Computed values

| Compound | Space group | Case | Method | Computed widest gap near the Fermi level [eV] | Computed gap between filled and empty levels [eV] |
|---|---|---|---|---|---|
| cubic calcium manganese fluoride (CaMnF₆) | Fm3̄m | Sb(Ca), 1 in every 4 substituted | GW (G0W0@HSE06) | 7.465 | 7.465 |